Computed values

According to DFT-PBE, BaCl<sub>2</sub>F<sub>2</sub>Sr [Imma, #74] (+0.5% uniaxial deformation along [010]) has a m<sub>e</sub>* of 0.59 m₀.